With r2SCAN meta-GGA, we obtain for an antimony substitutional on tellurium (Sb_Te) (next to 3 Hg and 1 Zn) in Cd2 Hg1 Te4 Zn1 in P3m1 (1 in 16) a substitution energy of 1.07 eV.

Calculations on a silicon substitutional on aluminum (Si_Al) in Al1 C1 Ta1 Ti1 in P-3m1 (1 in 8) with r²SCAN+SOC (remark: doubtful: it includes the strain energy of another functional's geometry) yield a substitution energy of -0.01 eV.

Calculations on Ge substituting for In in InAlS3 in R32 (1 in 6) with PET-OMat-S (machine-learned potential) yield a substitution energy of 1.15 eV.

With DFT (PBE), we obtain for a scandium substitutional on tungsten (Sc_W) in Mo1 S2 Se2 W1 in P-6m2 (1 in 4) (remark: doubtful: it includes the strain energy of another functional's geometry) a substitution energy of -0.16 eV.

With r2SCAN meta-GGA, we obtain for a silicon substitutional on carbon (Si_C) (next to 4 Hf and 2 Ti) in C4 Hf3 Ti1 in Pm-3m (1 in 16) a substitution energy of 3.11 eV.

With DFT (PBEsol), we obtain for a boron substitutional on carbon (B_C) (next to 3 Nb and 3 Ti) in Al2 C2 Nb3 Ti1 in P3m1 (1 in 8) (remark: doubtful: it includes the strain energy of another functional's geometry) a substitution energy of 0.89 eV.

With r2SCAN meta-GGA, we obtain for an indium substitutional on tin (In_Sn) in Pb1 Se1 Sn1 Te1 in R3m (1 in 7) (remark: doubtful: it includes the strain energy of another functional's geometry) a substitution energy of -0.08 eV.

With r2SCAN meta-GGA, we obtain for an arsenic substitutional on silicon (As_Si) (next to 2 Si and 4 Ti) in Hf1 Si8 Ti3 in C2 (1 in 24) a substitution energy of 0.59 eV.